* monoclinic HfO2 [P2_1/c], Si–Sc defect pair (Si_Hf–Sc_Hf), charge 0, spin 1/2, about C1 symmetry, nucleus: Hf with 7 O at 2.05 to 2.24 Å, 3.1 Å from the atom with the most spin: r2SCAN on HSE06 geometries (remark: a lower, rearranged state exists) net spin on the atom (in its Voronoi cell) -0.004 electrons